DFT results

Compound & Space group & Theory & V/N [Å³/atom] \\
\hline
In$_{3}$AlSb$_{2}$As$_{2}$ & #25 & r²SCANh & 29.9 \\